According to DD-PBE0 on HSE06 geometries, a Ba dopant on a Hf site paired with a Zr dopant on a Hf site in monoclinic HfO2 (charge -1, spin 1/2, about C1 symmetry, nucleus: O with 3 Hf at 2.05 to 2.12 Å, 2.66 Å from the atom with the most spin) (remark: this charge is never the stable one) has a ¹⁷O isotropic hyperfine coupling constant of -5.85 MHz, an electron–nuclear dipolar coupling constant T for ¹⁷O (A∥ = A_iso + 2T) of -4.11 MHz, an oxygen-17 quadrupole coupling constant (QCC) of -0.68 MHz and a Voronoi atomic spin population ρ of 0.023 electrons.
At the PBEsol on HSE06 geometries level, a Ca dopant on an Al site paired with a Zr dopant on an Al site in sapphire (Al2O3) (charge -1, spin 1/2, about C3 symmetry, nucleus: O with 2 Al at 1.81 to 1.82 Å, 1 Zr at 2.14 Å and 1 Ca at 2.29 Å, 2.14 Å from the atom with the most spin, mean of 3 alike) shows a ¹⁷O isotropic hyperfine coupling constant of -1.62 MHz, an electron–nuclear dipolar coupling constant T for ¹⁷O (A∥ = A_iso + 2T) of -2.95 MHz, an oxygen-17 quadrupole coupling constant (QCC) of -3.27 MHz and a Voronoi atomic spin population ρ of 0.035 electrons.